SiCl3CH3 on the Si-terminated (111) surface of C54-phase TiSi2 was studied in r2SCAN+rVV10//rev-vdW-DF2 (remark: the same calculation in rev-vdW-DF2 missed its lab check), where its surface binding energy of the adsorbate, Eb (negative if bound) equals -0.40 eV and its E_f (vs. CH4(g), SiH4(g), HCl(g), H2(g)) equals -2.89 eV. A Zn atom (neighbours O at 1.89, 1.96, 1.96 and 2.07 Å; nearest metal Ga at 2.99 Å; 5.54 Å from the defect) at an O vacancy holding one H (charge 0; as H on metal; the missing O was bonded to 2 In and 1 Zn; nearest metals Zn at 1.7 Å, In at 2.3 Å, In at 2.4 Å, Ga at 3.2 Å and Ga at 3.7 Å) in low-density non-crystalline InGaZnO4 (mass density 4.75 g/cm³) was studied in DFT-r2SCAN (remark: a learned potential made the glass; this form is never the stable one in HSE06), where its s-orbital spin population in the atom's PAW sphere equals 0.003 electrons, its atomic p spin population (PAW sphere) equals 0.003 electrons and its d spin density integrated over the atom's PAW sphere equals 0.003 electrons.